First-principles data

formula; space group; system; measured; theory; result
tetragonal Be4PaN4; P4/nbm; neutral N vacancy, N-rich limit; -; DFT-r2SCAN; formation energy E_f 4.24 eV
monoclinic LiAlSi2As4; Pc; -; -; DFT-r2SCAN; "elastic shear modulus 37 GPa; E 92 GPa"
tetragonal tantalum pentoxide; I-4; -; Ta2O5 (phase not stated): formation enthalpy = -2050 kJ/mol, or -3.035 eV/atom (298 K); DFT-HSE06; formation enthalpy -2.94 eV atom⁻¹
rhombohedral Y6VO12; R-3; -; -; DFT-r2SCAN; "elongation of the Wulff shape 1.24; flatness of the equilibrium crystal habit 1; relative area of the most exposed facet family in the Wulff construction 82 %; ⟨γ⟩_Wulff 0.70 J/m²; E_form (5 nm NP) -3.407 eV atom⁻¹; ECS sphericity 0.84"
orthorhombic trinickel boride(031) surface; Pnma; NM calculation; -; r²SCAN+rVV10; vacuum work function 5.20 eV
orthorhombic Fe5Ga2B2; Cmce; -; -; DFT-r2SCAN; formation enthalpy -0.12 eV atom⁻¹
monoclinic YZrGe2; P21/m; -; -; r²SCAN+rVV10; net spin moment 0.00 μB per atom
β-yttrium disilicate; C2/m; -; density = 4.02 g/cm³ (β, theoretical (X-ray) density); r²SCAN+rVV10; "ρ_calc 4.04 g/cm³; decomposition energy (negative if stable) -23 meV per atom; E_coh 7.03 eV atom⁻¹"